crystal; system; method; remark; change in vacuum level on surface modification, aligned to the potential in the slab interior [eV]
HCl/anatase-TiO2(101) (coverage 2.6 nm⁻², clean starting surface); 1.16 nm² cell; RPBE//r2SCAN+rVV10; -; 0.61
rearranged configuration of F-bearing a-Al2O3 after HF adsorption at 5.4 molecules/nm²; 1.11 nm² cell; RPBE//r2SCAN+rVV10; "a rebuilt layer, which a real surface needn't reach; one patch of a glass that a learned potential made"; -0.78
α-cristobalite SiO2(101) with 4.9 F per nm², after replacing 3.7 O per nm² by 2 F each; 1.63 nm² cell; HSE06//r2SCAN+rVV10; -; 0.13
rearranged configuration of clean monoclinic HfO2(001) after Br-for-O substitution (5.7 O nm⁻², 2 Br per O); 1.05 nm² cell; r2SCAN+rVV10; a rebuilt layer, which a real surface needn't reach; 0.50